Computed values

[Mn(C6H6O7)(H2O)3] in aqueous solution, octahedral, sextet, ligand bound by 1 alcohol OH and 2 carboxyl O, protonated at carboxyl O and coordinated alcohol O; ligand, in any protonation state: citrate by ωB97M-V/SMD//B3LYP-D4 with no outer waters => smallest Wiberg index between manganese and a coordinated carboxyl oxygen 0.17, highest Mn–O(carboxyl) Wiberg bond order 0.21, Wiberg index for Mn bonding to the coordinated alcohol OH of the ligand 0.12, Wiberg index of the manganese–water bond 0.15